Simulation summary

## SnSiGe2 (Pmn21)
PBEsol results
ΔE_f: 0.05 eV per atom

## InGa2P3 (Cmc21), (110) surface, 3.9 Å film
PET-OMAD-S (machine-learned potential) results
surface energy: 0.62 J/m^2

## Mo3Fe3Ge2 (Pmmm)
PBE results
a-axis length: 3.339 Å
unit-cell parameter b: 4.074 Å
unit-cell parameter c: 8.154 Å
crystal density: 8.991 g/cc
average nearest-neighbor distance ⟨d_NN⟩: 2.618 Å
avg. distance from Mo to its 12 NNs: 2.721 Å

## Pd2Ni3Ir3Si8 (Cm)
PBE results
near-Fermi-level density of states (DOS, window half-width ≈ 0.4 eV): 0.262 states/eV per atom